{"compound": "trigonal Mg₂CdZn₃O₆", "space_group": "P31m, #157", "system": "(101̄0)-oriented surface, 14.9 Å thick layer", "method": "DFT (PBEsol)", "surface formation energy [J/m²]": 1.17}
{"compound": "trigonal ordered In₀.₅Al₀.₅N", "space_group": "P3m1, #156", "system": "(112̄0)-oriented surface, 6.6 Å thick layer", "method": "PET-OMAD-S (machine-learned potential)", "surface formation energy [J/m²]": 1.49}
{"compound": "orthorhombic FeCo₂Pt", "space_group": "Pmmm, #47", "system": "(110)-oriented surface, 8.4 Å thick layer", "method": "DFT (PBEsol)", "surface formation energy [J/m²]": 2.14}
{"compound": "tetragonal CaZn₂Ge₂", "space_group": "P4/nmm, #129", "system": "(100)-oriented surface, 6.3 Å thick layer", "method": "PBE+D3(BJ)", "remark": "doubtful: it includes the strain energy of another functional's geometry", "surface formation energy [J/m²]": 1.10}
{"compound": "Fe5PtNi4", "space_group": "Pmmm", "system": "(110) surface, 4.2 Å film", "method": "EAM (force field)", "surface formation energy [J/m²]": 1.77}
{"compound": "fluorite-type strontium fluoride", "system": "(111)-oriented surface, 13.3 Å thick layer", "method": "PET-MAD-S 1.6 (machine-learned potential)", "surface formation energy [J/m²]": 0.45, "expt.": "surface energy = 0.356 J/m² (single crystal, (111) face, cleavage)"}
{"compound": "tetragonal SrRu₂As₂", "space_group": "I4/mmm, #139", "system": "(100)-oriented surface, 4.2 Å thick layer", "method": "DFT-LDA", "remark": "doubtful: it includes the strain energy of another functional's geometry", "surface formation energy [J/m²]": 1.63}
{"compound": "orthorhombic RhCo", "space_group": "Pmmn, #59", "system": "(100)-oriented surface, 9.1 Å thick layer", "method": "SevenNet-0 (machine-learned potential)", "surface formation energy [J/m²]": 2.03}
{"compound": "HgZn2SeTe2", "space_group": "Imm2", "system": "(100) surface, 4.3 Å film", "method": "DFT (PBEsol)", "surface formation energy [J/m²]": 0.23}
{"compound": "trigonal NbMo₂", "space_group": "P3̄m1, #164", "system": "(101̄0)-oriented surface, 3.9 Å thick layer", "method": "WC", "remark": "doubtful: it includes the strain energy of another functional's geometry", "surface formation energy [J/m²]": 3.10}
{"compound": "trigonal HfZrTiN₃", "space_group": "P3m1, #156", "system": "(112̄0)-oriented surface, 6.3 Å thick layer", "method": "SevenNet-0 (machine-learned potential)", "surface formation energy [J/m²]": 2.16}
{"compound": "NiAl", "space_group": "R-3m", "system": "(11-20) surface, 5.5 Å film", "method": "r2SCAN meta-GGA", "surface formation energy [J/m²]": 1.86}